According to r²SCAN + T-matrix, a substitutional Li impurity at the C site in zinc blende SiC (+3 charge state, Li relaxes to an interstitial-like position next to the vacated site) (remark: not checked against measurements; the defect's scattering is probably a little low; a weak resonance can come from the cell's size) has a resonant phonon-scattering frequency of 5.5 THz.